Within r²SCAN, the (111) surface of HfTiW4 [F-43m] is found to have a specific surface energy of 3.3 J m⁻².
Ca₃N₂₆ [P1̄] was studied in r²SCAN, where its compression modulus equals 22 GPa.
a (001)-oriented Ir₂Si surface [P4/nmm] was studied in r²SCAN, where its E_vac − EF equals 5.0 eV.
NaRhSeS [R3m] was studied in HSE06, where its theoretical minimum direct band gap equals 2.04 eV and its theoretical band gap including spin-orbit coupling equals 1.80 eV.
Mg2Zn3TeS4 [R3m] was studied in QSGW, where its Eg^dir (QSGW) equals 2.47 eV.
ZnS [Pnnm] was studied in r2SCAN+rVV10, where its theoretical band gap Eg equals 2.8 eV. As measured, ZnS (phase not stated) has a band gap of 3.6 eV (300 K).
ReAsTeO₇ [Pc] was studied in r2SCAN+rVV10, where its shear modulus μ equals 17 GPa and its E equals 42 GPa.
MoO(AsO4) [Cc] was studied in r2SCAN+U, where its volume per atom equals 14 Å³/atom.
Ni₂₁Sn₂B₂₀ [I4/mmm] was studied in r²SCAN, where its density equals 7.53 g cm⁻³, its energy above the convex hull of competing phases equals 36 meV/atom, its E_coh equals 5.51 eV/atom and its Fermi-level density of states equals 0.26 per eV per atom.
WTeO₆ [P2₁/c] was studied in r2SCAN+U, where its density equals 6.98 g cm⁻³ and its energy above the convex hull of competing phases equals 10 meV/atom.
Within PBE0, Bi₂Mg₅NiO₉ [Aem2] is found to have a maximum magnetic moment on an individual atom of 1.67 Bohr magnetons, a magnetization of 0.00 T and an E(lowest non-FM order) − E(FM) of -71 meV per magnetic atom.
Within DD-r2SCANH with spin-orbit coupling, CsNaMoO₄ [F4̄3m] is found to have an offset of the lowest direct gap above the band gap computed with DD-r²SCANH of 0.00 eV.
Mg2AsN3 [Cc] was studied in HSE06, where its magnetic moment per atom equals 0.0 μB/atom.
Within r²SCAN, a (511)-oriented Ba₂Ag₂ZnO₂Se₂ surface [Cmce] is found to have a specific surface energy of 0.5 J m⁻².
Within r2SCANh, PdZn₁₅Ge₈Si₈As₃₂ [P4̄] is found to have a magnetic moment per atom of 0.0 μB/atom.
Ni₇B₃ [P6₃mc] was studied in r²SCAN, where its theoretical band gap Eg equals 0.0 eV.
Within r2SCAN+rVV10, Cr₃Nb₅Se₂₀ [Pm] is found to have a density of 5.93 g cm⁻³, an energy above the convex hull of competing phases of 11 meV/atom, an E_coh of 4.33 eV/atom and a Fermi-level density of states of 0.20 per eV per atom.
Within HSE06, Mg₂ZrO₄ [P4₁22] is found to have a theoretical band gap Eg of 6.3 eV.
a (112)-oriented La₂NiGeO₆ surface [P2₁/c] (against: GaAs) was studied in HSE06, as a correction to r2SCAN+U, where its HSE06 ionization potential equals 6.80 eV and its HSE06 electron affinity equals 2.05 eV.
Within r²SCAN, a (101̄4)-oriented Ti₄V₂O₉ surface [P3̄c1] is found to have an E_vac − EF of 3.8 eV.
Within r²SCAN, CsCl-type CaPd [Pm-3m] is found to have a shear modulus μ of 23 GPa and an E of 61 GPa.
Within r²SCAN, Ag₃CdO₄ [Pm3̄n] is found to have a volume per atom of 13 Å³/atom.
Within r²SCAN, MoNi₁₄Si [P4/mmm] (remark: the magnetic order is undecided) is found to have a magnetic moment per atom of 0.0 μB/atom.
VRu₃Ir₃ [P6₃/m] was studied in r2SCAN, from the Fermi surface, where its average plasma frequency equals 4.33 eV.
MnCoNi₃Pt₄ [Cm] was studied in r²SCAN, where its compression modulus equals 205 GPa.
Within r²SCAN, a (112̄0)-oriented Ta₆MoN₇ surface [P6̄2m] is found to have a specific surface energy of 2.6 J m⁻².
LuZn(PO₄)(SO₄) [I4̄m2] was studied in r²SCAN, where its volume per atom equals 11 Å³/atom.
AgHgVO₄ [C2/c] was studied in HSEsol, where its ΔHf equals -1.4 eV/atom.
Within r²SCAN, LiHf₂TaN₄ [P4/mmm] is found to have a magnetic moment per atom of 0.0 μB/atom.
Within r2SCAN+rVV10, AlVSi7O18 [P1] is found to have a STH binding energy of 0.71 eV and an ε_STH − ε_VBM of 1.96 eV.
a (0001)-oriented Zr₈O₂N₇ surface [P3m1] was studied in r²SCAN, where its specific surface energy equals 0.1 J m⁻².
Within r²SCAN, BaSc₁₂Al₆N₉ [P3̄1m] is found to have a magnetic moment per atom of 0.0 μB/atom.